Q: What does r2SCAN give for a sheet of GaTe (+4% uniaxial strain in its plane, at right angles to a shortest lattice vector)?
A: The ionization energy is 5.4 eV.

Task: estimate the LDA result for ordered Sn0.25Ge0.75 [P3m1] (uniaxial ε_[0001] = +1%, ε_⊥ = 0).
Answer: density of electronic states g(E) within roughly 0.2 eV on either side of the Fermi level 0.186 states/eV per atom, total energy per atom referenced to zero strain 0.882 meV per atom and stress along the uniaxial loading direction (positive for tension) 1.240 GPa

Task: estimate the MS2 result for AgInNa2P2 [P-4m2] (remark: doubtful: so small a gap may close between the k-points).
Answer: theoretical band gap 0.0 eV

Task: estimate the PBE+D3 result for BInSb2 [R3m] (remark: doubtful: it includes the strain energy of another functional's geometry).
Answer: E_f 0.4 eV/atom

Task: estimate the CHGNet 0.3.0 (machine-learned potential) result for a sheet of ZrNCl (-1.2% biaxial strain in its plane).
Answer: lowest q = 0 optical phonon frequency ν_opt (minus sign if imaginary) 44.25 1/cm

Task: estimate the PET-MAD-S 1.6 (machine-learned potential) result for FeSi-type RuSi [P213].
Answer: bulk modulus B 162 GPa

Task: estimate the GFN1-xTB (tight binding) result for CoNiSi4 [R-3m] (uniaxially strained by -1.5% along [0001]).
Answer: V/N 14 A^3/atom

Task: estimate the r2SCAN result for BaO6PbZr2 [P4/mmm] (uniaxial ε_[100] = +2%, ε_⊥ = 0).
Answer: total energy per atom referenced to zero strain 5.049 meV per atom and stress along the uniaxial loading direction (positive for tension) 5.737 GPa

Task: estimate the PBEsol result for O6Pb2SbSc [Amm2].
Answer: directionally averaged hole effective mass (harmonic mean) 0.614 m_e

Q: What does PBE give for cubic CdSe [F-43m]?
A: The mass density is 5.329 g/cm³, the mean nearest-neighbor separation is 2.686 Å, the lattice parameter along the a axis is 6.202 Å and the average Se-site bond length (4 nearest neighbors) is 2.686 Å.
When CdSe (F-43m) is measured, the density is 5.66 g/cm³ (zinc blende) and a = 6.05 Å (sphalerite, 298 K).

Q: What does PBEsol give for layered LiNiO2 [R-3m] (+1.5% isotropic strain within the (0001) plane)?
A: The average v_F is 1.551 10⁵ m/s, the spin polarization near the Fermi level is 99.86 % and the largest single-site spin moment (m_max) is 0.745 Bohr magnetons.

Task: estimate the PBEsol result for ordered ZnIn0.5Al1.5 [Fmm2].
Answer: mass density 5.175 g/cm³, mean nearest-neighbor separation 2.673 Å, lattice parameter along the a axis 5.216 Å, cell length b 9.108 Å, c 8.822 Å and average Zn-site bond length (10 nearest neighbors) 2.710 Å